Computed values

| formula | space group | case | functional | remark | result |
|---|---|---|---|---|---|
| clean RuAl(110) surface | - | surface Ru atom (bonded to 6 Al and 4 Ru, and to S of the adsorbate; 0.1 Å above the adsorbate-free surface's top heavy atom) beside reacted EtSH (split into C2H5S (on Ru) and H (on Ru)), adsorption density 1.00 nm⁻² | PBEsol ΔSCF on r²SCAN+rVV10 geometries | its lab check passed, but had no case like this; its calibration, in a metal, may not carry over; other products may be lower | Ru 3d5/2 BE (vs. EF, one-point calibration to experiment) 278.99 eV |
| MoN | Pnma | vacancy-assisted Ag migration, Mo-site substitution plus Mo vacancy, b < c < a cell convention | RPBE on r²SCAN geometries | the same calculation in r2SCAN missed its lab check; the perfect host can distort, which makes this less sure; a structure wasn't relaxed in its final electronic state | extrinsic diffusion activation energy (fixed vacancy concentration) 2.31 eV |